| compound | symmetry | functional | cell volume per atom [Å³/atom] |
|---|---|---|---|
| monoclinic Al1 Ga1 O6 Y2 | Cm, No. 8 | SevenNet-l3i5+D3(BJ) (machine-learned potential) | 12.2 |